Calculated properties

formula; symmetry; functional; remark; result
monoclinic Y2Sc; C2/m; r²SCAN; metallic, and in good metals electrons carry most of the heat; "bulk over shear modulus 1.54; longitudinal sound speed 4.57 km/s; transverse sound speed 2.70 km/s; mean sound speed 2.99 km/s; Debye temperature 285 K; minimum lattice thermal conductivity 0.57 W/(m K)"
tetragonal Y2Ni3AlGe4; P-4m2; r²SCAN; -; "permittivity at 633 nm (ε1) 3.7; permittivity at 633 nm (ε2) 18"
orthorhombic La12SnSi5; Immm; r²SCAN; -; calculated band gap with spin-orbit coupling 0.00 eV
Sc4CoTe; P21/m; r²SCAN; -; "states at the Fermi level per eV per atom of its element (Sc 3d) 0.61; states at the Fermi level per eV per atom of its element (Co 3d) 0.23; states at the Fermi level per eV per atom of its element (Te 5s) 0.010; states at the Fermi level per eV per atom of its element (Te 5p) 0.041"
rhombohedral MgZnS2; R3m; r²SCAN; -; bulk modulus 68 GPa
monoclinic K2DyTmSe4; P2/m; r2SCAN+rVV10 shifted to the HSE06 gap; -; "refractive index at 589 nm (perpendicular to the ab plane) 2.31; refractive index at 589 nm (along b) 2.47; refractive index at 589 nm (along a) 2.48"
Y3CuGa3Ge2; P-62m; r²SCAN; -; "mean Bader charge (Y) 1.59 e; mean Bader charge (Cu) -0.67 e; mean Bader charge (Ga) -0.36 e; mean Bader charge (Ge) -1.51 e"
monoclinic Pd8TeSe2; C2/m; r²SCAN; -; "electrons per atom (filled shells, Se 4p) 4.2; band centre from the Fermi level (filled shells, Se 4p) -5.54 eV"